Task: estimate the r²SCAN on HSE06 geometries result for W_In–Va_Ga in InGaZnO₄ (space group P2/m) (Ga and Zn ordered in rows, charge +2, spin 1, on the In site with 6 O at a mean 2.19 Å, about C1 symmetry, nucleus: O with 2 Zn at 1.96 to 1.97 Å and 1 Ga at 2.16 Å, with the most spin) (remark: in a test radical the isotropic part was over 25% off the all-electron value).
Answer: isotropic ¹⁷O hyperfine coupling a -47.8 MHz and axial ¹⁷O hyperfine coupling b (A∥ = a + 2b) -58.5 MHz

Task: estimate the DD-PBE0 on HSE06 geometries result for C_O–Sn_Si in alpha-quartz SiO₂ (space group P3₂21) (charge +1, spin 1/2, about C1 symmetry, nucleus: O with 1 C at 1.42 Å, 1 Si at 1.70 Å and 1 Sn at 2.30 Å, part of the defect, 1.42 Å from the atom with the most spin) (remark: this charge is never the stable one).
Answer: isotropic ¹⁷O hyperfine coupling a -1.71 MHz, axial ¹⁷O hyperfine coupling b (A∥ = a + 2b) -9.74 MHz, quadrupole coupling eQVzz/h of ¹⁷O -8.88 MHz and net spin on the atom (in its Voronoi cell) 0.053 electrons

Q: What does PBEsol on HSE06 geometries give for C_O in MgO (charge +3, spin 1/2, about Cs symmetry, nucleus: O with 6 Mg at 1.99 to 2.15 Å, 3.94 Å from the atom with the most spin, mean of 2 alike) (remark: this charge is never the stable one)?
A: The isotropic ¹⁷O hyperfine coupling a is -1.05 MHz, the axial ¹⁷O hyperfine coupling b (A∥ = a + 2b) is -0.53 MHz, the quadrupole coupling eQVzz/h of ¹⁷O is -0.42 MHz and the net spin on the atom (in its Voronoi cell) is 0.003 electrons.

Q: What does HSE06 give for Ti_Hf in monoclinic HfO₂ (charge -1, spin 1/2, about C1 symmetry, nucleus: O with 3 Hf at 2.11 to 2.21 Å and 1 Ti at 2.19 Å, 2.19 Å from the atom with the most spin)?
A: The isotropic ¹⁷O hyperfine coupling a is 1.58 MHz, the axial ¹⁷O hyperfine coupling b (A∥ = a + 2b) is -1.99 MHz, the quadrupole coupling eQVzz/h of ¹⁷O is 0.66 MHz, the field-gradient asymmetry η is 0.73, the net spin on the atom (in its Voronoi cell) is 0.014 electrons and the net p spin on the atom (in its PAW sphere) is 0.001 electrons.

Q: What does DD-PBE0 on HSE06 geometries give for N_O–Hᵢ in anatase TiO₂ (space group I4₁/amd) (charge +1, spin 1/2, about Cs symmetry, nucleus: O with 3 Ti at 1.93 to 1.98 Å, 3.09 Å from the atom with the most spin) (remark: this charge is never the stable one)?
A: The isotropic ¹⁷O hyperfine coupling a is -1.49 MHz, the axial ¹⁷O hyperfine coupling b (A∥ = a + 2b) is -1.50 MHz, the quadrupole coupling eQVzz/h of ¹⁷O is 0.98 MHz and the net spin on the atom (in its Voronoi cell) is 0.007 electrons.

Task: estimate the HSE06 result for In on Al's site in alpha-Al2O3 (space group R-3c) (charge -1, spin 1/2, about C3 symmetry, nucleus: O with 3 Al at 1.82 to 1.93 Å and 1 In at 2.34 Å, 2.34 Å from the atom with the most spin, mean of 3 alike) (remark: this charge is never the stable one).
Answer: isotropic ¹⁷O hyperfine coupling a -32.1 MHz, axial ¹⁷O hyperfine coupling b (A∥ = a + 2b) -3.19 MHz, quadrupole coupling eQVzz/h of ¹⁷O 2.47 MHz, field-gradient asymmetry η 0.81, net spin on the atom (in its Voronoi cell) 0.024 electrons and net s spin on the atom (in its PAW sphere) 0.003 electrons

Q: What does DD-PBE0 on HSE06 geometries give for Ge_Hf in hafnon (HfSiO₄) (charge -1, spin 1/2, about C2v symmetry, nucleus: O with 1 Si at 1.60 Å and 1 Hf at 2.01 Å, 2.64 Å from the atom with the most spin, mean of 2 alike) (remark: this charge is never the stable one)?
A: The isotropic ¹⁷O hyperfine coupling a is -10.3 MHz, the axial ¹⁷O hyperfine coupling b (A∥ = a + 2b) is -4.22 MHz, the quadrupole coupling eQVzz/h of ¹⁷O is -3.46 MHz and the net spin on the atom (in its Voronoi cell) is 0.029 electrons.

Q: What does r²SCAN on HSE06 geometries give for Oᵢ in ZnO (charge +1, spin 1/2, about C1 symmetry, nucleus: O with 4 Zn at 1.93 to 1.98 Å, 2.86 Å from the atom with the most spin) (remark: in a test radical the isotropic part was over 25% off the all-electron value)?
A: The isotropic ¹⁷O hyperfine coupling a is -7.25 MHz and the axial ¹⁷O hyperfine coupling b (A∥ = a + 2b) is -4.93 MHz.

Q: What does r²SCAN on HSE06 geometries give for Nᵢ in cubic In₂O₃ (charge +1, spin 1, about C1 symmetry, nucleus: O with 1 N at 1.25 Å and 2 In at 2.19 to 2.36 Å, part of the defect, 1.25 Å from the atom with the most spin) (remark: in a test radical the isotropic part was over 25% off the all-electron value)?
A: The isotropic ¹⁷O hyperfine coupling a is -41.1 MHz and the axial ¹⁷O hyperfine coupling b (A∥ = a + 2b) is 28.3 MHz.

Task: estimate the DD-PBE0 on HSE06 geometries result for B on Si's site next to interstitial H in Si2N2O (space group Cmc21) (charge -1, spin 1/2, about C1 symmetry, nucleus: O with 1 B at 1.48 Å and 1 Si at 1.60 Å, 2.29 Å from the atom with the most spin) (remark: this charge is never the stable one).
Answer: isotropic ¹⁷O hyperfine coupling a -22.5 MHz, axial ¹⁷O hyperfine coupling b (A∥ = a + 2b) -7.00 MHz, quadrupole coupling eQVzz/h of ¹⁷O -6.64 MHz and net spin on the atom (in its Voronoi cell) 0.036 electrons

Task: estimate the HSE06 result for Co_Ga in β-Ga₂O₃ (charge -1, spin 3/2, on the Ga site with 6 O at a mean 2.00 Å, about Cs symmetry, nucleus: O with 2 Ga at 1.80 to 1.89 Å and 1 Co at 2.05 Å, 2.05 Å from the atom with the most spin, mean of 2 alike).
Answer: isotropic ¹⁷O hyperfine coupling a -14.4 MHz, axial ¹⁷O hyperfine coupling b (A∥ = a + 2b) -2.65 MHz, net spin on the atom (in its Voronoi cell) 0.043 electrons, net s spin on the atom (in its PAW sphere) 0.005 electrons and net p spin on the atom (in its PAW sphere) 0.032 electrons

Q: What does PBEsol on HSE06 geometries give for Cu_Hf in ordered Hf₀.₅Zr₀.₅O₂ (space group Pc) (polar orthorhombic phase, Hf and Zr in alternate (001) planes, charge -1, spin 1, about C1 symmetry, nucleus: O with 1 Cu at 2.09 Å, 1 Hf at 2.13 Å and 2 Zr at 2.13 to 2.25 Å, 2.09 Å from the atom with the most spin)?
A: The isotropic ¹⁷O hyperfine coupling a is -20.3 MHz, the axial ¹⁷O hyperfine coupling b (A∥ = a + 2b) is -12.1 MHz, the quadrupole coupling eQVzz/h of ¹⁷O is -2.36 MHz and the net spin on the atom (in its Voronoi cell) is 0.150 electrons.